Task: estimate the r2SCAN result for Ca2BiVO6 in Cmc21 (remark: signs depend on the cell's orientation).
Answer: electro-optic coefficient r13 2.23 pm/V, electro-optic coefficient r23 1.69 pm/V, electro-optic coefficient r33 -1.24 pm/V, electro-optic coefficient r42 1.09 pm/V and electro-optic coefficient r51 0.60 pm/V

Task: estimate the r2SCAN result for triclinic BaSiB2Se6 in P1, #1 (remark: signs depend on the cell's orientation).
Answer: electro-optic coefficient r61 -1.17 pm/V, electro-optic coefficient r12 -0.99 pm/V, electro-optic coefficient r21 0.83 pm/V, electro-optic coefficient r51 0.81 pm/V, electro-optic coefficient r62 0.63 pm/V and electro-optic coefficient r42 -0.26 pm/V

Q: What does r2SCAN give for orthorhombic GaCuSeS in I212121, #24 (remark: signs depend on the cell's orientation)?
A: The electro-optic coefficient r41 is -2.68 pm/V, the electro-optic coefficient r52 is -2.54 pm/V and the electro-optic coefficient r63 is -2.41 pm/V.

Q: What does r²SCAN and r²SCAN+rVV10 give for monoclinic In3AsP2 in Cc, #9 (remark: signs depend on the cell's orientation)?
A: The electro-optic coefficient r33 is 3.13 pm/V, the electro-optic coefficient r21 is 2.21 pm/V, the electro-optic coefficient r62 is 2.21 pm/V, the electro-optic coefficient r11 is -2.20 pm/V, the electro-optic coefficient r42 is -1.58 pm/V and the electro-optic coefficient r23 is -1.58 pm/V.

Task: estimate the r2SCAN result for trigonal ZnCa3Ge5O14 in P321, #150 (remark: signs depend on the cell's orientation).
Answer: electro-optic coefficient r11 3.10 pm/V and electro-optic coefficient r41 -1.89 pm/V

Q: What does r2SCAN give for wurtzite BP in P63mc, #186 (remark: signs depend on the cell's orientation)?
A: The electro-optic coefficient r13 is -0.20 pm/V, the electro-optic coefficient r51 is -0.17 pm/V and the electro-optic coefficient r33 is 0.03 pm/V.

Task: estimate the r2SCAN result for Ca3SiO5 in P63mc (remark: signs depend on the cell's orientation).
Answer: electro-optic coefficient r33 1.90 pm/V, electro-optic coefficient r13 -0.81 pm/V and electro-optic coefficient r51 -0.52 pm/V

Task: estimate the r²SCAN and r²SCAN+rVV10 result for tetragonal ZnInAlSe4 (zinc indium aluminum selenide) in I-4, #82 (remark: signs depend on the cell's orientation).
Answer: electro-optic coefficient r63 -3.72 pm/V, electro-optic coefficient r41 -2.85 pm/V, electro-optic coefficient r51 0.50 pm/V and electro-optic coefficient r13 0.41 pm/V